Computed values

Task: estimate the r2SCAN-D4//ωB97X-D3(BJ) result for the gas-phase dissociative electron attachment e⁻ + IrCp(CO)(PF3) → Ir(CO)(PF3)⁻ + Cp (remark: not checked against measurements).
Answer: thermochemical threshold E_th(0 K) 1.88 eV

Task: estimate the r2SCAN-D4//ωB97X-D3(BJ) result for the gas-phase dissociative ionization e⁻ + Mo(O)EtCl → MoOCl⁺ + C2H5 + 2 e⁻ (remark: not checked against measurements; a ground state's spin is unsure).
Answer: thermochemical threshold E_th(0 K) 10.77 eV

Task: estimate the B2GP-PLYP-D3(BJ)//ωB97X-D3(BJ) result for the gas-phase ion-pair formation e⁻ + GeCl3(OPh) → GeCl3⁻ + OPh⁺ + e⁻ (remark: not checked against measurements).
Answer: thermochemical threshold E_th(0 K) 7.70 eV

Task: estimate the r2SCAN-D4//ωB97X-D3(BJ) result for the gas-phase dissociative ionization e⁻ + Ge(CH2SiMe3)Cl3 → Ge(CH2SiMe3)Cl2⁺ + Cl + 2 e⁻ (remark: not checked against measurements).
Answer: thermochemical threshold E_th(0 K) 11.11 eV

Q: What does PBE0-D3(BJ)//ωB97X-D3(BJ) give for the process e⁻ + MoO₂Cl(NH₂) → MoO₂Cl⁻ + NH₂ (DEA, gas phase) (remark: not checked against measurements; a ground state's spin is unsure)?
A: The thermochemical threshold E_th(0 K) is 1.41 eV.

Task: estimate the CCSD(T)//ωB97X-D3(BJ) result for the dissociative attachment of a free electron to GeHFCl₂ (gas phase, products GeFCl₂⁻ and H) (remark: not checked against measurements).
Answer: thermochemical threshold E_th(0 K) -0.34 eV

Task: estimate the PBE0-D3(BJ)//ωB97X-D3(BJ) result for electron-impact cracking of CF₃OCF=CF₂ gas to F⁺ + CF₃OCCF₂ + 2e⁻ (parent molecule: perfluoro(methyl vinyl ether)).
Answer: thermochemical threshold E_th(0 K) 22.59 eV

Task: estimate the B2GP-PLYP-D3(BJ)//ωB97X-D3(BJ) result for the reaction O₂CH(g) + e⁻ → CO₂⁺(g) + H⁻(g) + e⁻ (parent molecule: the neutral radical of the formato ligand) (remark: not checked against measurements).
Answer: thermochemical threshold E_th(0 K) 12.62 eV

Task: estimate the B2GP-PLYP-D3(BJ)//ωB97X-D3(BJ) result for the reaction OsO₂F(g) + e⁻ → OsOF(g) + O⁻(g) (remark: not checked against measurements).
Answer: thermochemical threshold E_th(0 K) 4.90 eV

Task: estimate the ωB97M-V//ωB97X-D3(BJ) result for the dissociative attachment of a free electron to CdH₂ (gas phase, products CdH⁻ and H) (remark: not checked against measurements).
Answer: thermochemical threshold E_th(0 K) 2.14 eV

Q: What does PBE0-D3(BJ)//ωB97X-D3(BJ) give for the gas-phase dissociative electron attachment e⁻ + AlMe2(SiMe3) → AlMe2 + SiMe3⁻ (remark: not checked against measurements)?
A: The thermochemical threshold E_th(0 K) is 2.10 eV.

Q: What does r2SCAN-D4//ωB97X-D3(BJ) give for F⁺ fragment ion production via e⁻ + CHFClBr → CHClBr + F⁺ + 2e⁻ in the gas phase?
A: The thermochemical threshold E_th(0 K) is 22.00 eV.

Task: estimate the r2SCAN-D4//ωB97X-D3(BJ) result for the reaction GeHFCl₂(g) + e⁻ → GeHFCl(g) + Cl⁻(g) (remark: not checked against measurements).
Answer: thermochemical threshold E_th(0 K) 0.40 eV

Task: estimate the r2SCAN-D4//ωB97X-D3(BJ) result for the process e⁻ + Mo(C₂H₄)(CO) → Mo(CO)⁻ + C₂H₄ (DEA, gas phase) (remark: not checked against measurements; a ground state's spin is unsure).
Answer: thermochemical threshold E_th(0 K) 0.95 eV

Task: estimate the PBE0-D3(BJ)//ωB97X-D3(BJ) result for the gas-phase dissociative ionization e⁻ + SeHEt → SeH + C2H5⁺ + 2 e⁻ (remark: not checked against measurements).
Answer: thermochemical threshold E_th(0 K) 10.75 eV

Task: estimate the ωB97M-V//ωB97X-D3(BJ) result for the gas-phase ion-pair formation e⁻ + CpH → C5H5⁺ (SMILES [C]1=CCC=C1) + H⁻ + e⁻ (parent molecule: cyclopentadiene) (remark: not checked against measurements).
Answer: thermochemical threshold E_th(0 K) 12.19 eV

Task: estimate the r2SCAN-D4//ωB97X-D3(BJ) result for the dissociative attachment of a free electron to SbH₂F (gas phase, products SbHF⁻ and H) (remark: not checked against measurements).
Answer: thermochemical threshold E_th(0 K) 1.37 eV

Q: What does PBE0-D3(BJ)//ωB97X-D3(BJ) give for the gas-phase dissociative ionization e⁻ + W(iPr)Cl5 → WCl5 + iPr⁺ + 2 e⁻ (remark: not checked against measurements)?
A: The thermochemical threshold E_th(0 K) is 8.13 eV.

Q: What does r2SCAN-D4//ωB97X-D3(BJ) give for the electron-induced ionization and fragmentation of an isolated CF₃CH₂CF₃ molecule into a rearranged CF₃CH₂⁺ ion and a neutral CF₃ fragment (2 outgoing electrons) (parent molecule: 1,1,1,3,3,3-hexafluoropropane)?
A: The thermochemical threshold E_th(0 K) is 12.85 eV.

Q: What does B2GP-PLYP-D3(BJ)//ωB97X-D3(BJ) give for the gas-phase ion-pair formation e⁻ + Ru(MeCp)(dmpd) → Ru(dmpd)⁺ + MeCp⁻ + e⁻ (dmpd: 2,4-dimethylpentadienyl) (remark: not checked against measurements)?
A: The thermochemical threshold E_th(0 K) is 9.54 eV.

Task: estimate the ωB97M-V//ωB97X-D3(BJ) result for the gas-phase dipolar dissociation e⁻ + AlH(PH₃) → AlH⁻ + PH₃⁺ + e⁻ (remark: not checked against measurements).
Answer: thermochemical threshold E_th(0 K) 9.99 eV

Q: What does PBE0-D3(BJ)//ωB97X-D3(BJ) give for the gas-phase dissociative electron attachment e⁻ + Htfac → CH3C(O)CHC(CF2)OH + F⁻ (parent molecule: trifluoroacetylacetone (enol)) (remark: not checked against measurements)?
A: The thermochemical threshold E_th(0 K) is 1.47 eV.

Q: What does PBE0-D3(BJ)//ωB97X-D3(BJ) give for the gas-phase dissociative ionization e⁻ + IrFCl → IrCl⁺ + F + 2 e⁻ (remark: not checked against measurements)?
A: The thermochemical threshold E_th(0 K) is 13.56 eV.

Task: estimate the r2SCAN-D4//ωB97X-D3(BJ) result for O⁺ fragment ion production via e⁻ + OsO₂ → OsO + O⁺ + 2e⁻ in the gas phase (remark: not checked against measurements; a ground state's spin is unsure; lacks the spin-orbit correction).
Answer: thermochemical threshold E_th(0 K) 20.54 eV

Q: What does PBE0-D3(BJ)//ωB97X-D3(BJ) give for the gas-phase dipolar dissociation e⁻ + NiCl₂(OH₂) → NiCl₂⁻ + H₂O⁺ + e⁻ (remark: not checked against measurements)?
A: The thermochemical threshold E_th(0 K) is 10.31 eV.

Task: estimate the B2GP-PLYP-D3(BJ)//ωB97X-D3(BJ) result for the gas-phase dissociative electron attachment e⁻ + AsH(NMe2) → AsH + NMe2⁻ (remark: not checked against measurements).
Answer: thermochemical threshold E_th(0 K) 1.92 eV

Task: estimate the r2SCAN-D4//ωB97X-D3(BJ) result for the reaction SnHF₂(g) + e⁻ → SnF₂(g) + H⁻(g) (remark: not checked against measurements).
Answer: thermochemical threshold E_th(0 K) 0.26 eV

Q: What does ωB97M-V//ωB97X-D3(BJ) give for the gas-phase dissociative ionization e⁻ + SnCl(OEt) → SnCl⁺ + OEt + 2 e⁻ (remark: not checked against measurements; a structure keeps a stray imaginary mode)?
A: The thermochemical threshold E_th(0 K) is 10.53 eV.

Task: estimate the PBE0-D3(BJ)//ωB97X-D3(BJ) result for the gas-phase dissociative electron attachment e⁻ + ScCl2(NHMe) → ScCl2⁻ + NHMe (remark: not checked against measurements).
Answer: thermochemical threshold E_th(0 K) 2.59 eV

Task: estimate the B2GP-PLYP-D3(BJ)//ωB97X-D3(BJ) result for the gas-phase dissociative ionization e⁻ + InMe(OH2) → In(OH2)⁺ + CH3 + 2 e⁻ (remark: not checked against measurements).
Answer: thermochemical threshold E_th(0 K) 7.25 eV

Q: What does ωB97M-V//ωB97X-D3(BJ) give for the reaction MnBr₃(g) + e⁻ → MnBr₂(g) + Br⁻(g) (remark: not checked against measurements)?
A: The thermochemical threshold E_th(0 K) is -2.24 eV.

Q: What does r2SCAN-D4//ωB97X-D3(BJ) give for the gas-phase dissociative electron attachment e⁻ + B(SH) → B + SH⁻ (remark: not checked against measurements)?
A: The thermochemical threshold E_th(0 K) is 1.86 eV.